| compound | space group | case | method | remark | result | experiment |
|---|---|---|---|---|---|---|
| WInOBr4 | C2/m | - | rev-vdW-DF2 | - | unit-cell edge length a 12.94 Å; cell parameter along the b axis 3.808 Å; unit-cell parameter c 7.720 Å; ρ 5.827 g/cm^3; mean nearest-neighbour (NN) spacing 2.459 Å; conventional unit cell angle β 108.1 deg | - |
| ordered Ba0.5Sr0.5Se0.75Te0.25 | I4/mmm | at 2 GPa | hybrid DFT (HSE06) | - | unit-cell edge length a 6.509 Å; unit-cell parameter c 12.87 Å; ρ 4.963 g/cm^3; mean nearest-neighbour (NN) spacing 3.181 Å; shortest Ba–neighbor distance in the first coordination shell 3.216 Å; longest center-to-vertex distance in the Ba coordination polyhedron 3.254 Å | - |
| Al4N2PSb | R3m | - | r²SCAN+rVV10 | - | unit-cell edge length a 3.211 Å; unit-cell parameter c 43.87 Å; ρ 3.672 g/cm^3; mean nearest-neighbour (NN) spacing 2.103 Å | - |
| Ni3AuIn2 | P6/mmm | -1.6% biaxial strain in the (0001) plane | DFT (r2SCAN) | - | unit-cell edge length a 5.059 Å; unit-cell parameter c 4.412 Å; ρ 10.23 g/cm^3; mean nearest-neighbour (NN) spacing 2.568 Å; shortest Au–neighbor distance in the first coordination shell 2.529 Å; longest center-to-vertex distance in the Au coordination polyhedron 2.529 Å | - |
| GeSiCSn | Pmm2 | - | DFT (r2SCAN) | - | unit-cell edge length a 3.665 Å; cell parameter along the b axis 3.761 Å; unit-cell parameter c 10.68 Å; ρ 5.221 g/cm^3; mean nearest-neighbour (NN) spacing 2.225 Å | - |
| barium iron tantalate | P4/mmm | (001) biaxial strain, ε = +1.6% | DFT (r2SCAN) | not the ground state | unit-cell edge length a 4.089 Å; unit-cell parameter c 8.198 Å; ρ 7.360 g/cm^3; mean nearest-neighbour (NN) spacing 2.160 Å; shortest Fe–neighbor distance in the first coordination shell 2.044 Å; longest center-to-vertex distance in the Fe coordination polyhedron 2.147 Å | - |
| MnFePtNi | P4mm | at 6 GPa | DFT (PBEsol) | not the ground state | unit-cell edge length a 3.012 Å; unit-cell parameter c 5.457 Å; ρ 12.22 g/cm^3; mean nearest-neighbour (NN) spacing 2.493 Å; shortest Ni–neighbor distance in the first coordination shell 2.450 Å; longest center-to-vertex distance in the Ni coordination polyhedron 3.012 Å | - |
| LuMn2Sn2 | I4/mmm | - | DFT (PBEsol) | not the ground state | unit-cell edge length a 4.013 Å; unit-cell parameter c 11.99 Å; ρ 8.982 g/cm^3; mean nearest-neighbour (NN) spacing 2.685 Å | - |
| Hf4ZrN4 | I4/m | - | DFT (r2SCAN) | - | unit-cell edge length a 7.202 Å; unit-cell parameter c 4.504 Å; ρ 12.24 g/cm^3; mean nearest-neighbour (NN) spacing 2.217 Å | - |
| chalcopyrite magnesium germanium arsenide | - | at 2 GPa | hybrid DFT (HSE06) | - | unit-cell edge length a 5.903 Å; unit-cell parameter c 10.96 Å; ρ 4.293 g/cm^3; mean nearest-neighbour (NN) spacing 2.456 Å; shortest As–neighbor distance in the first coordination shell 2.413 Å; longest center-to-vertex distance in the As coordination polyhedron 2.585 Å | - |
| nitrogen | P6_3/mmc | (0001) biaxial strain, ε = -1% | HSE06+D3 | - | unit-cell edge length a 3.630 Å; ρ 1.091 g/cm^3; mean nearest-neighbour (NN) spacing 1.102 Å; shortest N–neighbor distance in the first coordination shell 1.102 Å; longest center-to-vertex distance in the N coordination polyhedron 1.102 Å | unstrained N2 (hexagonal, P63/mmc): a = 4.03, c = 6.59 Å (39 K); unstrained N2 (β, hexagonal, P63/mmc): density = 0.995 g/cm³ (X-ray) |
| ordered PbCd0.5Zn0.5Se2 | Pmmm | - | DFT (r2SCAN) | - | unit-cell edge length a 4.139 Å; cell parameter along the b axis 5.878 Å; unit-cell parameter c 8.357 Å; ρ 7.416 g/cm^3; mean nearest-neighbour (NN) spacing 2.891 Å | - |